DFT results

When CoAl(110) on Sr-ended SrZrO3(101) (orthorhombic perovskite structure) is calculated with r2SCAN+rVV10, the metal–substrate distance is 2.36 Å.
We ran r2SCAN+rVV10 with HSE06 band edges on cubic DyH2(110) deposited on cubic YNiBi(110) (remark: this method failed a lab check: a barrier's change between two metals on one substrate; 4f levels left out) and found that its Schottky barrier height for electrons is 0.09 eV and its Schottky barrier height for holes is 0.13 eV.
We ran r2SCAN+rVV10 with HSE06 band edges on tetragonal Cu2HgSiTe4(110)/hexagonal WSe2(0001) and found that its ΔE_v (Cu2HgSiTe4 relative to WSe2) is 0.49 eV and its ΔE_c (Cu2HgSiTe4 relative to WSe2) is -0.23 eV.
We ran r2SCAN meta-GGA on a-P2Zr2O9 deposited on GaN (remark: a learned potential made the glass) and found that its density ρ of the insulating film is 3.295 g/cm^3 and its electronic dielectric constant of the gate insulator is 2.894.
We ran r2SCAN meta-GGA on VPd2 on InAs(001) and found that its areal energy density of the interface is 0.42 J m-2.
We ran r2SCAN+rVV10 on cubic ZrRu(100)/rock-salt HgPo(100) and found that its work of separation is 3.48 J m-2, its d_min (film–substrate) is 3.16 Å and its work function difference (ZrRu minus HgPo) is -0.13 eV.
We ran r2SCAN+rVV10 with HSE06 band edges on fcc Ag(111) deposited on trigonal Pd3P2S8(0001) (remark: this method failed a lab check: a barrier's change between two metals on one substrate) and found that its Schottky barrier height for electrons is 0.40 eV and its Schottky barrier height for holes is 2.12 eV.
We ran HSE06 hybrid DFT on B substituting for Ga or In at the In0.5Ga0.5As/InP(001) interface (sheet concentration of 1.43×10¹⁴ atoms/cm²) and found that its energy of segregation to the interface from within InP is -0.11 eV, its energy of segregation to the interface from within In0.5Ga0.5As is -0.13 eV, its partition energy in In0.5Ga0.5As relative to InP is 0.02 eV and its shift in band alignment of In0.5Ga0.5As with respect to InP is 0.00 eV.
We ran r2SCAN meta-GGA on the LaTe/GaP(110) metal-semiconductor junction and found that its areal energy density of the interface is 0.45 J m-2.
We ran r2SCAN+rVV10 with HSE06 band edges on monoclinic Zn2V2O7(111)/cubic CaO(100) and found that its ΔE_v (Zn2V2O7 relative to CaO) is -1.40 eV and its ΔE_c (Zn2V2O7 relative to CaO) is -3.26 eV.
We ran r2SCAN with HSE06 band edges on the HfB2/GaSb(110) metal-semiconductor junction (remark: this method failed a lab check: a barrier's change between two contacts on one III–V crystal; this method failed a lab check: a barrier's change between two nitrides or other such compounds on Si or Ge) and found that its Schottky barrier height for electrons is 0.38 eV and its Schottky barrier height for holes is 0.15 eV.
When P63/mmc PtSb(10-10) on Fm-3m LiI(100) is calculated with r2SCAN+rVV10 (remark: this method failed a lab check: work of separation), the work of separation is 0.28 J m-2.
When the Pd/Ge(110) metal-semiconductor junction is calculated with r2SCAN with HSE06 band edges, the Schottky barrier height for electrons is 0.69 eV and the Schottky barrier height for holes is -0.04 eV. As measured, Pd on Ge has a Schottky barrier for electrons of 0.529 eV (single crystal, (111) face, 298 K, mean of many contacts, n-type Sb-doped 2.5e15 cm-3, effective barrier, I-V).
We ran r2SCAN meta-GGA on crystalline Ti3NbC4 deposited on a-ZrO2, with 2 interfacial O atoms per nm² (remark: a learned potential made the glass) and found that its Φ_m,vac (separated metal slab) is 4.750 eV and its unrelaxed interfacial separation energy per unit area is 3.851 J m-2.
We ran r2SCAN meta-GGA on type-A CoSi2(111)/Si(111) interface with Ga substituted for Si (sheet concentration of 1.95×10¹⁴ atoms/cm²) (remark: an idealized interface; this method failed its lab check) and found that its ΔΦ_Bn (doped − undoped) is 0.14 eV.
When amorphous Ba2Nd2O5 on 4H-SiC is calculated with dielectric-dependent PBE0 (remark: a learned potential made the glass; 4f levels left out), the calculated band-gap energy of the gate insulator is 4.133 eV.
We ran r2SCAN+rVV10 on orthorhombic Ta3N5(110)/scheelite CaWO4(001) and found that its work of separation is 0.95 J m-2, its d_min (film–substrate) is 2.03 Å and its interfacial dipole energy is 0.34 eV.
We ran r2SCAN+rVV10 on Fddd TiSi2(001) on P63/mmc MnTe(0001) and found that its d_min (film–substrate) is 2.56 Å and its interfacial dipole energy is -1.72 eV.
We ran HSE06 + spin-orbit coupling on Ga0.875Al0.125As/Ga0.25Al0.75As, (001) orientation, at the in-plane lattice constant of GaAs and found that its ΔE_c (Ga0.25Al0.75As relative to Ga0.875Al0.125As) is 0.160 eV, its ΔE_v (Ga0.875Al0.125As relative to Ga0.25Al0.75As) is 0.362 eV, its calculated E_g(Ga0.875Al0.125As) is 1.439 eV and its calculated E_g(Ga0.25Al0.75As) is 1.961 eV.
When Al0.125In0.875Sb/Al0.375In0.625Sb, (110) orientation, at the in-plane lattice constant of InSb is calculated with HSE06 + spin-orbit coupling, the ΔE_c (Al0.375In0.625Sb relative to Al0.125In0.875Sb) is 0.157 eV, the ΔE_v (Al0.125In0.875Sb relative to Al0.375In0.625Sb) is 0.055 eV, the calculated E_g(Al0.125In0.875Sb) is 0.216 eV and the calculated E_g(Al0.375In0.625Sb) is 0.428 eV.
We ran r2SCAN with HSE06 band edges on crystalline TiW on amorphous HfO2 (remark: a learned potential made the glass; doubtful) and found that its Schottky barrier height for holes is 4.208 eV.
We ran r2SCAN meta-GGA on Al in place of Si at the interface of MoSi2(110) on Si(111) (1.95×10¹⁴ per cm²) (remark: an idealized interface; this method failed its lab check) and found that its electron injection barrier at the contact is 0.47 eV and its φ_B,p is 0.31 eV.
When the Bi(0001)/antifluorite-type Li2O(111) interface is calculated with r2SCAN+rVV10, the metal–substrate distance is 2.90 Å.
When F-43m SiC(111)B on R-3m Ba3Nb2O8(0001) is calculated with r2SCAN+rVV10, the work of separation is 1.96 J m-2 and the d_min (film–substrate) is 1.64 Å.
We ran r2SCAN+rVV10 on cubic HfN(100)/cubic RuSi(100) and found that its d_min (film–substrate) is 2.11 Å and its interfacial dipole energy is -2.48 eV.
When the K/Cd2SeTe(001) metal-semiconductor junction is calculated with r2SCAN with HSE06 band edges (remark: this method failed a lab check: a barrier's change between two contacts on one III–V crystal; this method failed a lab check: a barrier's change between two nitrides or other such compounds on Si or Ge), the Schottky barrier height for electrons is -0.42 eV and the Schottky barrier height for holes is 1.52 eV.
When hexagonal InGaO3(11-20)/rock-salt MgO(100) is calculated with r2SCAN+rVV10 with HSE06 band edges, the ΔE_v (InGaO3 relative to MgO) is -0.24 eV and the ΔE_c (InGaO3 relative to MgO) is -3.63 eV.
We ran r2SCAN meta-GGA on crystalline AgHf on amorphous Al2O3 (remark: a learned potential made the glass; this method failed its lab check) and found that its effective metal work function is 3.379 eV.
We ran r2SCAN meta-GGA on AlCu deposited on a-Al2O3 (remark: a learned potential made the glass; this method failed a lab check: effective work function on HfO₂) and found that its effective metal work function is 3.929 eV.
When Ga0.1875Al0.8125As/Ga0.375Al0.625As, (001) orientation, at the in-plane lattice constant of GaAs is calculated with HSE06 + spin-orbit coupling, the ΔE_c (Ga0.375Al0.625As relative to Ga0.1875Al0.8125As) is 0.101 eV, the ΔE_v (Ga0.1875Al0.8125As relative to Ga0.375Al0.625As) is -0.114 eV, the calculated E_g(Ga0.1875Al0.8125As) is 1.967 eV and the calculated E_g(Ga0.375Al0.625As) is 1.955 eV.
When a bilayer with ZnPS3 on top of SnSb2Te4 is calculated with r2SCAN+rVV10 with HSE06 band edges, the ΔE_c (ZnPS3 relative to SnSb2Te4) is 1.078 eV.
We ran r2SCAN+rVV10 with HSE06 band edges on Pm-3m YPd3(100) on Cmc21 Cs2S3(110) (remark: this method failed a lab check: a barrier's change between two metals on one substrate) and found that its Schottky barrier height for electrons is 1.70 eV and its Schottky barrier height for holes is 0.71 eV.